DFT results

* otherwise hydrogen-terminated Si(001) 2x1 surface with rebonded SB-type steps, reaction Ge2H6(g) → GeH3* + GeH3* (dissociative adsorption) at the two atoms of the upper terrace's last dimer (bare Si and bare Si), 4.73 nm² cell: transition-state theory on RPBE//r2SCAN+rVV10 (remark: r2SCAN+rVV10 missed its lab check on barriers) log10 of the rate in s⁻¹ per unoccupied site for gas-phase reactant at 1 Torr crossing the barrier at 400 °C -3.2, log10 of the rate in s⁻¹ per unoccupied site for gas-phase reactant at 1 Torr crossing the barrier at 600 °C -2.0, log10 of the rate in s⁻¹ per unoccupied site for gas-phase reactant at 1 Torr crossing the barrier at 800 °C -1.3, log10 of the rate in s⁻¹ per unoccupied site for gas-phase reactant at 1 Torr crossing the barrier at 1000 °C -0.8
* α-cristobalite SiO2(101) with 4.9 single silanols per nm², etch step (*O)3GeF + HF(g) → (*O)2GeF2 + *OH (HF breaking the Ge-O back bond; Ge in place of the reacting Si atom), 1.63 nm² cell: transition-state theory on RPBE//r2SCAN+rVV10 (remark: r2SCAN+rVV10 missed its lab check on barriers; a lower path may exist) log10 of the forward rate per vacant site (s⁻¹) from the gas at a reactant partial pressure of 1 Torr and 25 °C -16.9, log10 of the forward rate per vacant site (s⁻¹) from the gas at a reactant partial pressure of 1 Torr and 250 °C -8.7, log10 of the forward rate per vacant site (s⁻¹) from the gas at a reactant partial pressure of 1 Torr and 600 °C -4.2, log10 k (k in s⁻¹, reaction from the adsorbed state, 25 °C) -12.2, log10 k (k in s⁻¹, reaction from the adsorbed state, 250 °C) -1.7, log10 k (k in s⁻¹, reaction from the adsorbed state, 600 °C) 3.8